β-Si3N4(0001) with 6.0 NH2 and 6.0 NH per nm², reaction N-SiH2(NEt2)* + NH3 + NH3 → N-SiH2(NH2)* + HNEt2 + NH3 (co-reactant's ligand exchange; following N-H* + SiH2(NEt2)2 → N-SiH2(NEt2)* + HNEt2; the grafted Si is bonded to one NH of the surface), 1.50 nm² cell by r2SCAN+rVV10 => Si–N interatomic distance for the new bond in the product structure 1.71 Å
low quartz (SiO2), gallium–sulfur complex (Ga_{Si}–S_{O}), charge +2, spin 1/2, about C1 symmetry, nucleus: O with 1 S at 1.58 Å and 1 Si at 1.74 Å, 1.58 Å from the atom with the most spin by HSE => isotropic hyperfine parameter a for ¹⁷O -21.3 MHz, electron–nuclear dipolar coupling constant T for ¹⁷O (A∥ = A_iso + 2T) -31.1 MHz, ¹⁷O NQCC -9.86 MHz, quadrupolar asymmetry parameter ηQ 0.15, net spin within the atom's Voronoi cell 0.170 electrons, integrated s spin density inside the atomic PAW sphere 0.004 electrons
hydroxylated alpha-Al2O3(1-102), 4.1 terminal OH nm⁻² and 4.1 bridging OH nm⁻², ordered monolayer of the aminosilane C10H17NSi (O-H* + R-SiMe2(NMe2) → O-SiMe2R* + HNMe2, R = phenyl), 2.05 molecules/nm², 1 per cell by rev-vdW-DF2 (remark: this kind of calculation missed its lab check; such changes were mostly too negative) => surface-dipole contribution to the work function change on coating (vacuum-level step, no band bending) 0.03 eV
amorphous Ga-Zn-O with Ga:Zn = 1:1, Zn atom (neighbours O at 1.92, 1.95 and 1.97 Å; H at 1.63 Å; nearest metal Ga at 3.09 Å; 1.63 Å from the defect) at an O vacancy holding one H (charge -1; as H on metal; the missing O was bonded to 1 Ga and 3 Zn; nearest metals Zn at 1.7 Å, Zn at 1.9 Å, Ga at 2.2 Å, Zn at 2.6 Å and Ga at 3.2 Å) by HSE06 ΔSCF on r2SCAN geometries (remark: not checked against measurements; a learned potential made the glass; metals trap two of the electrons; without the cell's charged background, about 0.2 eV higher per unit of positive charge) => Zn 2p core-level shift (CLS) from the mean Zn binding energy in the pristine film -0.26 eV
vapor-phase ligand metathesis of Ni(CH2CHCH2)2 with GeH4 giving NiH(CH2CHCH2) and GeH3CH2CHCH2 by transition-state theory with Eckart tunneling on PBE0-D3(BJ)//ωB97X-D3(BJ) (remark: not checked against measurements) => log₁₀[k∞(100 °C)/(cm³ molec⁻¹ s⁻¹)] -27.7, log₁₀[k∞(200 °C)/(cm³ molec⁻¹ s⁻¹)] -23.1, log₁₀[k∞(300 °C)/(cm³ molec⁻¹ s⁻¹)] -20.7, log₁₀[k∞(400 °C)/(cm³ molec⁻¹ s⁻¹)] -19.5
gaseous PtCp2, name: bis(cyclopentadienyl)platinum by ωB97M-V//ωB97X-D3(BJ) => positive-ion energy change on relaxing from the neutral's geometry -0.95 eV, anion energy change on relaxation from the neutral geometry (with rearrangement) -0.82 eV
4H-SiC (space group P63mc), C on Si's site next to Si on C's site, 4H polytype, charge +1, spin 1/2, on the hexagonal site of C and the quasi-cubic site of Si, about Cs symmetry by r2SCAN on HSE06 geometries => total carbon spin population 0.52 electrons, total silicon spin population 0.48 electrons
Zr (space group P63/mmc), cleavage on the (10-11) plane, cut between atomic planes 2.06 Å apart by r²SCAN (remark: r2SCAN probably overstates the clean faces' magnetism) => traction at a rigid opening displacement of 0.15 Å 7.19 GPa, traction at a rigid opening displacement of 0.3 Å 11.7 GPa, traction at a rigid opening displacement of 0.45 Å 13.7 GPa, traction at a rigid opening displacement of 0.6 Å 14.0 GPa, traction at a rigid opening displacement of 0.8 Å 14.7 GPa, traction at a rigid opening displacement of 0.99 Å 15.1 GPa
cubic HfC (hafnium carbide) (space group #225), iridium diffusing by the vacancy mechanism, substitutional on the Hf site, paired with V_Hf by PBEsol on r2SCAN geometries (remark: not checked against measurements) => Eb(solute–vacancy), with Eb > 0 for attraction 1.38 eV
TiF4* + SiI3* → TiF3* + SiFI3* over Si/Ti-terminated C54 TiSi2(131), with the axes ordered a < b < c by harmonic transition-state theory on optB88-vdW//rev-vdW-DF2 (remark: the same calculation in rev-vdW-DF2 missed its lab check on barriers; an adsorbate has partly split; close to its periodic image, so may depend on the cell's size; only an estimate, as no saddle converged) => common logarithm of the rate constant of the back reaction in s⁻¹ per site, at 300 °C and unit coverages 1.0
wurtzite BeO, lithium–hydrogen complex (Li_{Be}–H_{i}), charge 0, atom: Li with 1 H at 1.68 Å, 4 O at 1.73 to 1.87 Å and 3 Be at 2.16 to 2.19 Å, part of the defect by r²SCAN => ground-state q_Bader(Li) 0.79 e
O-vacancy defect near the Hf0.5Zr0.5O2(100) (orthorhombic)/Al2O3 (amorphous) interface, 2.9 Å deep in the a-Al2O3 layer measured from interface 2, bonded to 3 Al by HSE (remark: one site in one model; shallow levels aren't counted; a lower structure may be missing) => most stable charge state for EF at the valence band maximum of orthorhombic Hf0.5Zr0.5O2 2 e, stable charge state with the Fermi level at the CBM of orthorhombic Hf0.5Zr0.5O2 0.00 e